{"compound": "As5Ga4In4Sb3", "space_group": "Amm2", "system": "Te_{Sb} (site 2 of 2), substituted fraction x = 1/6", "method": "vdW-DF-cx", "remark": "doubtful: it includes the strain energy of another functional's geometry", "substitution energy [eV]": -0.1}
{"compound": "ditantalum silicide (Ta2Si)", "space_group": "Pnma", "system": "Ru_{Ta} (10-fold site), substituted fraction x = 1/16", "method": "DFT-PBEsol", "substitution energy [eV]": 0.5}
{"compound": "β-MnNi", "system": "Ag_{Mn}, substituted fraction x = 1/16", "method": "PET-OMat-S (machine-learned potential)", "substitution energy [eV]": 0.7}
{"compound": "kesterite BeCu2Se4Sn", "system": "Ga_{Sn}, substituted fraction x = 1/4", "method": "PET-OMat-S (machine-learned potential)", "substitution energy [eV]": -0.6}
{"compound": "HfMo3Se2Te6", "space_group": "P3m1", "system": "As_{Te} (site 5 of 6), substituted fraction x = 1/24", "method": "DFT-HSE06", "remark": "doubtful: it includes the strain energy of another functional's geometry", "substitution energy [eV]": 1.0}
{"compound": "NiRu2Sc3", "space_group": "P4/mmm", "system": "Zn_{Ni}, substituted fraction x = 1/4", "method": "DFT-r2SCAN", "substitution energy [eV]": 0.2}
{"compound": "Cd8S4SeTe3", "space_group": "Pm", "system": "O_{S} (site 2 of 4), substituted fraction x = 1/8", "method": "DFT-HSE06", "substitution energy [eV]": 0.3}
{"compound": "HfMoN6Zr4", "space_group": "P3m1", "system": "O_{N} (site 4 of 6), substituted fraction x = 1/24", "method": "DFT-PBEsol", "substitution energy [eV]": -1.6}
{"compound": "magnesium orthovanadate (Mg3V2O8)", "space_group": "Cmce", "system": "Co_{Mg} (site 1 of 2), substituted fraction x = 1/6", "method": "DFT-r2SCAN", "substitution energy [eV]": 3.8}
{"compound": "Hf2Si", "space_group": "I4/mcm", "system": "Na substituting for Si, 1 in 8", "method": "PET-OMat-S (machine-learned potential)", "substitution energy [eV]": 5.2}
{"compound": "Cu4Pd", "space_group": "C2/m", "system": "Ni_{Pd}, substituted fraction x = 1/6", "method": "MACE-MPA-0 (machine-learned potential)", "substitution energy [eV]": 0.5}
{"compound": "hexagonal zirconium monoxide", "system": "H_{O}, substituted fraction x = 1/18", "method": "DFT-r2SCAN", "substitution energy [eV]": 5.9}